formula  space group  functional  result
C₁₂H₁₂CdI₂N₆  P1̄, triclinic  r²SCAN+rVV10  C44 12.0 GPa; C55 6.0 GPa; C66 6.7 GPa; C14 -2.7 GPa; C15 1.5 GPa; C16 -2.3 GPa
MgPtZn2  I4/mmm  r2SCAN  C11 158 GPa; C12 124 GPa; C13 93.6 GPa; C33 185 GPa; C44 83.7 GPa; C66 80.9 GPa